Computed values

formula & space group & case & method & remark & top optical phonon [cm⁻¹] \\
\hline
Hf2S & P63/mmc & +2.4% uniaxial strain along [11-20] & SevenNet-l3i5 (machine-learned potential) & without LO-TO splitting & 324 \\